The (001) surface of CaPt4Ge2 (space group P42/mnm) (3.9 Å film) was studied in DFT (r2SCAN), where its surface energy equals 1.28 J/m².
A (10-10)-oriented surface of Pd6SnTe2 (space group P-62m) (film thickness 12.9 Å) was studied in DFT (PBEsol), where its surface energy equals 0.85 J/m².